DFT results

Compound	System	Functional	Remark	Result
gas-phase ligand exchange MoCp(CO)2(NO) + AlH3 → MoH(CO)2(NO) + AlH2Cp	-	r2SCAN-D4//ωB97X-D3(BJ)	not checked against measurements	reaction enthalpy at 298 K 219.5 kJ/mol
CH3CH2CH2C adsorbed on Si-terminated C54-TiSi2(111)	-	RPBE//rev-vdW-DF2	the same calculation in rev-vdW-DF2 missed its lab check	formation energy (against CH4(g) and H2(g)) 4.19 eV
amorphous Al2O3 with 7.2 OH per nm²	bis(ethylbenzene)molybdenum adsorbed on a full inhibitor layer of ethanol (bound by EtOH + OH* → C2H5O* + H2O; 5.4 per nm²), less one molecule per cell,, 1.11 nm² cell	transition-state theory on HSE06-D3(BJ)//r2SCAN+rVV10	not checked against measurements; crowded by its periodic images; one patch of a glass that a learned potential made; the slab has a lower form; with estimated vibrations	Arrhenius activation energy of molecular desorption (250 °C) 0.88 eV; log10 of the rate constant of molecular desorption in s⁻¹ (150 °C) 7.9; log10 of the rate constant of molecular desorption in s⁻¹ (250 °C) 9.9; log10 of the rate constant of molecular desorption in s⁻¹ (350 °C) 11.3
PH$_{3}$ on an a-Si$_{3}$N$_{4}$ slab with 4.3 NH$_{2}$ and 4.3 NH per nm²	coverage 0.86 per nm², intact	ωB97M-V//r2SCAN+rVV10	not checked against measurements; one small patch, and a learned potential made the glass; the surface is metastable, as it has a lower form	adsorption energy (negative if bound) -0.37 eV
low-density amorphous InGaZnO$_{4}$ (5.24 g/cm³)	O vacancy (charge +1)	LAK on r2SCAN geometries	not checked against measurements; a learned potential made the glass; such forms are almost never the stable ones; some sites may ionize in a larger cell; some sites aren't minima in HSE06	standard deviation of the whole ESR pattern from In, Ga and H hyperfine splittings (mean over 34 sites) 180.8 mT; standard deviation of the whole ESR pattern from In, Ga and H hyperfine splittings (lowest of 34 sites) 32.3 mT; standard deviation of the whole ESR pattern from In, Ga and H hyperfine splittings (highest of 34 sites) 586.4 mT; scatter (1σ) of the standard deviation of the whole ESR pattern from In, Ga and H hyperfine splittings (over 34 sites) 157.6 mT
Ru(0001), with a quarter layer of O in hcp hollows (2×2)	surface Ru atom (bonded to 9 Ru, and to Br of the adsorbate; 1.2 Å below the adsorbate-free surface's top heavy atom; one of 4 alike) beside reacted SiBr4 (split into Br2Si (on O and Ru) and 2 × Br (on Ru)), coverage 0.99 per nm²	r2SCAN ΔSCF on r2SCAN+rVV10 geometries	its lab check passed, but had no case like this; other products may be lower	core-level Ru 3d5/2 binding energy (from the Fermi level, calibrated to one measured line) 279.62 eV; core-level Ru 3d5/2 binding-energy shift (relative to the substrate's own line) -0.38 eV; initial-state part of the Ru 3d5/2 shift (relative to the substrate's own line) -0.31 eV; final-state (screening) part of the Ru 3d5/2 shift (relative to the substrate's own line) -0.07 eV
a-HfO$_{2}$ (6.7 OH/nm²)	full inhibitor layer of phenylphosphonic acid (bound by PhPO3H2 + OH* → PC6H5O3* + H* + H2O), 1.19 nm² cell, 3.3 molecules per nm²	r2SCAN+rVV10	this method missed its lab check on layers' densities and losses; one patch of a glass that a learned potential made; the first product reacted further	mean reaction energy per molecule -1.76 eV; reaction energy of putting back the most weakly held molecule -1.03 eV
zinc blende Al0.67Sc0.33N with Be on 2.08% of the cation sites and O on 2.08% of the anion sites	stress-free, one quasi-random Al31Sc16BeN47O cell	PBEsol	not checked against measurements	lattice constant a 4.527 Å
amorphous indium gallium zinc oxide with an atomic ratio of In:Ga:Zn = 5:1:6	In atom (neighbours O at 2.10, 2.15, 2.19, 2.30, 2.36 and 2.38 Å; nearest metal Zn at 3.07 Å; 2.57 Å from the defect) at interstitial H (charge +1; as a hydroxyl; nearest metals Zn at 2.5 Å, In at 2.6 Å, In at 2.7 Å, In at 3.1 Å and Ga at 3.2 Å)	r2SCAN ΔSCF	not checked against measurements; a learned potential made the glass; without the cell's charged background, about 0.2 eV higher per unit of positive charge	core-level In 3d binding-energy shift (relative to its element's mean in the defect-free film) 0.38 eV
hydrogenated amorphous silicon carbon nitride (SiCN:H) with 39 at.% H (model composition Si$_{36}$N$_{22}$C$_{28}$H$_{54}$)	reaction Si-C + H2O → Si-OH + H-C of one molecule with one Si-C bond, at one 1.89 Å bond picked for a low product, with the attacked Si bonded to 1 H, 1 N and 2 C, and the leaving C to 1 H and 3 Si at angles of 90°, 110° and 146° to the bond, at the transition state	r2SCAN+rVV10	the glass is a bond-switching model	Bader charge of the attacked Si 2.85 e; Bader charge of the leaving C -1.92 e; Bader charge of the molecule's O -1.33 e; Bader charge of the transferred H 0.41 e
gaseous BH(OMe)	name: hydrido(methoxo)boron	CCSD(T)//ωB97X-D3(BJ)	not checked against measurements	vertical ionization energy 7.89 eV; adiabatic ionization energy 6.33 eV; adiabatic electron affinity 0.15 eV; anion vertical detachment energy 0.40 eV
SiOCH, modeled as methylated amorphous SiO$_{2}$ with 2.8 Si-CH$_{3}$ and 1.4 OH per nm²	reaction O-H* + Si3H8 → O-SiH(SiH3)2* + H2, 1.45 nm² cell, gas at 10 Pa	transition-state theory on ωB97M-V//r2SCAN+rVV10	r2SCAN+rVV10 missed its lab check on sticking probabilities; one patch of a glass that a learned potential made; the slab may have a lower form	log10 of the net rate per site in s⁻¹, ignoring competing reactions (150 °C) -14.2; log10 of the net rate per site in s⁻¹, ignoring competing reactions (250 °C) -11.6; log10 of the net rate per site in s⁻¹, ignoring competing reactions (350 °C) -9.8; log10 of the net rate per site in s⁻¹, ignoring competing reactions (450 °C) -8.5